Simulation summary

r2SCAN meta-GGA gives Sr7CaPd2O12 (space group R32) a highest polar LO phonon frequency of 585 cm^-1. HSE06 + spin-orbit coupling gives electrons in CrGa4 (space group Im-3m) a thermoelectric power at 300 K and a carrier density of 1e+18 cm⁻³ of 22 μV K⁻¹, a thermoelectric power at 300 K and a carrier density of 1e+19 cm⁻³ of 21 μV K⁻¹, a thermoelectric power at 300 K and a carrier density of 1e+20 cm⁻³ of 13 μV K⁻¹ and a thermoelectric power at 300 K and a carrier density of 1e+21 cm⁻³ of -17 μV K⁻¹. r2SCAN meta-GGA predicts that SrAu2F8 (space group I422) (at 300 K) has a lattice thermal conductivity (κ_l) along [100] of 1.3 W m⁻¹ K⁻¹, a lattice thermal conductivity along the b axis of 1.3 W m⁻¹ K⁻¹ and a κ_L,c of 1.9 W m⁻¹ K⁻¹. r2SCAN meta-GGA gives monoclinic CaTe2O5 (space group P2_1/c) (temperature: 300 K) a phonon frequency below which 50% of the heat is carried for a grain size of 100 nm of 36 cm^-1 and a phonon frequency below which 90% of the heat is carried for a grain size of 100 nm of 224 cm^-1. r2SCAN meta-GGA predicts that cubic Mg6TiO8 (space group Fm-3m) has a highest phonon frequency ω_max of 736 cm^-1, an ω_LO,max at Γ of 736 cm^-1, an average phonon frequency of 397 cm^-1, a Debye temperature from the mean lattice vibrational frequency of 762 K, a width of the widest forbidden frequency range between phonon bands of 0 cm^-1 and a vibrational energy at 0 K of 73.8 meV per atom. r2SCAN meta-GGA predicts that NbO-type tungsten mononitride has a Raman efficiency of the strongest peak of 0 ×10⁻⁹ per cm per sr and a total Raman scattering efficiency of 0 ×10⁻⁹ per cm per sr. r2SCAN meta-GGA predicts that monoclinic Gd3ONSe2 (space group C2/m) (temperature: 300 K) has a lattice thermal conductivity along the a axis within a single 100 nm grain of 2.2 W m⁻¹ K⁻¹, a lattice contribution to the thermal conductivity along b within one grain of size 100 nm of 4.2 W m⁻¹ K⁻¹ and a κ_L along c in a single 100 nm grain of 1.8 W m⁻¹ K⁻¹. r2SCAN meta-GGA predicts that tetragonal BeIn2S4 (space group I-42m) (temperature: 600 K) has a median phonon MFP for thermal transport of 98 nm, a thermal-conductivity-weighted median phonon group velocity of 2.6 km/s and a κ-weighted median phonon relaxation time of 33 ps. r2SCAN meta-GGA predicts that rhombohedral Ba3Dy4O9 (space group R32) has an ordinary refractive index of 1.975 and a refractive index n_c (E ∥ c) of 2.001. r2SCAN + spin-orbit coupling predicts that p-type conduction in tetragonal In2SnTe4 (space group I-4) (remark: The undoped crystal's own electrons and holes change the coefficient by 10 μV/K or more up to 10¹⁹ per cm³ at 600 K and up to 10¹⁹ at 900 K, and the second set's often at heavier doping and lower temperature too. Those values, of which some even have their sign reversed, hang on the gap, and on giving electrons and holes the same relaxation time. r2SCAN usually makes a gap too narrow. HSE06 gives these bands a gap of 0.66 eV) has a thermoelectric power at 900 K and a carrier density of 1e+18 cm⁻³ of -5 μV K⁻¹, a thermoelectric power at 900 K and a carrier density of 1e+19 cm⁻³ of 208 μV K⁻¹, a thermoelectric power at 900 K and a carrier density of 1e+20 cm⁻³ of 310 μV K⁻¹ and a thermoelectric power at 900 K and a carrier density of 1e+21 cm⁻³ of 128 μV K⁻¹. r2SCAN+U predicts that tetragonal ordered Ba0.8Sr0.2FeO3 (space group P4/mmm) (remark: has imaginary modes; without LO-TO splitting) has a highest Γ-point phonon frequency of 503 cm^-1. r2SCAN meta-GGA predicts that CuSiAsS (space group R3m) (at 600 K) has a lattice heat conductivity of 6.3 W m⁻¹ K⁻¹, an isotopically pure lattice thermal conductivity of 6.3 W m⁻¹ K⁻¹, a lattice thermal conductivity κ_L for 100 nm grains of 3.6 W m⁻¹ K⁻¹, a lattice thermal diffusivity α_L of 3.0 mm²/s, an isochoric heat capacity per unit volume of 2.10 MJ/(m³ K) and a heat-capacity-weighted relative anharmonic linewidth (% of phonon frequency) of 3.2. r2SCAN meta-GGA gives monoclinic C5H10ErNO8 (space group P2_1) a refractive index for light polarized at θ = 35° from z and φ = 0° from x of 1.607, a refractive index for light polarized along the b axis of 1.609 and a refractive index for light polarized at θ = 55° from z and φ = 180° from x of 1.645. r2SCAN meta-GGA gives Sr3CrN3 (space group P63/m) a Sr root mean square displacement (1D RMSD) at 298 K of 0.092 angstrom, a Cr root mean square displacement (1D RMSD) at 298 K of 0.078 angstrom and a N root mean square displacement (1D RMSD) at 298 K of 0.097 angstrom. r2SCAN meta-GGA predicts that rhombohedral AgBi2SbO6 (space group R3) (remark: signs depend on the cell's orientation) has an ionic contribution to the electro-optic coefficient r13 of 7.20 pm/V, an ionic contribution to the electro-optic coefficient r51 of 5.34 pm/V, an ionic contribution to the electro-optic coefficient r33 of 5.61 pm/V, an ionic contribution to the electro-optic coefficient r22 of 3.91 pm/V, an ionic contribution to the electro-optic coefficient r11 of -2.53 pm/V and an ionic contribution to the electro-optic coefficient r41 of -2.44 pm/V. r2SCAN meta-GGA gives orthorhombic Nb7B6C3 (space group Cmmm) an α_V/3 at 1300 K of 7.8 ×10⁻⁶ K⁻¹.